SevenNet-0 (machine-learned potential) predicts that YScTaNbO8 (space group C2, #5) has a mean atomic volume of 12.0 A^3/atom.
DFT-PBEsol gives a neutral Be vacancy (site 1 of 2) in Be2ZnCdO4 (space group Pm) (32-atom cell) a computed widest band gap in the vicinity of the Fermi level of 1.423 eV and a computed HOMO-LUMO gap of 0.000 eV.